## ReWS4, nanosheet, isotropic in-plane strain of +0.5%
DFT-PBEsol results
electronic DOS in a window of about ±0.2 eV centered on the Fermi energy: 0.487 states/eV per atom
E_strain: 0.434 meV per atom
mean in-plane 2D stress (positive = tensile): 0.601 N/m

## L12 SnPd3 (Pm-3m)
DFT-PBEsol results
bulk modulus: 179 GPa

## SiGe (P63/mmc), +2.4% uniaxial strain along [11-20]
DFT (LDA) results
E_strain: 5.397 meV per atom
stress along the uniaxial loading direction (positive for tension): 3.398 GPa

## orthorhombic PbAs2S4 (Pnma, no. 62), -1.5% [001] uniaxial strain
HSE06@PBE results
theoretical direct gap Eg,dir: 1.546 eV

## trigonal ZnCd2MgS4 (P3m1, no. 156), (0001) plane strained biaxially by +1.5%, remaining dimensions unchanged
DFT-PBEsol results
remark: without LO-TO splitting
highest phonon wavenumber at q = 0 (without LO–TO splitting): 360 cm^-1

## tetragonal Hf2CN (P4/mmm, no. 123)
DFT-PBE results
calculated density: 13.14 g/cm³
average nearest-neighbor distance ⟨dNN⟩: 2.295 Å
lattice parameter a: 3.246 Å
cell parameter along the c axis: 4.592 Å
avg. NN distance at the Hf site (6 neighbors): 2.295 Å

## Al2NP (P3m1)
PET-MAD-S 1.6 (machine-learned potential) results
lowest optical-branch frequency at the BZ center (negative for an imaginary mode): 171.6 cm^-1

## orthorhombic TaZr2HfSi4 (Pmmm, no. 47), under an applied pressure of 1.5 GPa
DFT-PBEsol results
lattice parameter a: 3.776 Å
b-axis length: 4.650 Å
cell parameter along the c axis: 7.589 Å
calculated density: 8.153 g/cm³
average nearest-neighbor distance ⟨dNN⟩: 2.661 Å
shortest bond length from Zr to its first coordination sphere: 2.702 Å

## rhombohedral NaPO3 (R-3c, no. 167), biaxially strained by -3% in the (0001) plane
SevenNet-0 (machine-learned potential) results
E_strain: 5.642 meV per atom
average in-plane stress (tensile positive): -2.123 GPa

## LiInSe2 (Pna21)
r2SCAN+rVV10 results
hole conductivity effective mass (directional harmonic mean): 0.649 m0

## tetragonal NiCu2K3F9 (P4/mmm, no. 123)
DFT-r2SCAN results
net magnetization: 0.14 μ_B/atom

## ThAu2Al2 (P4/nmm), -0.75% biaxial strain in the (110) plane
DFT-r2SCAN results
cell volume per atom: 20.0 Å³ per atom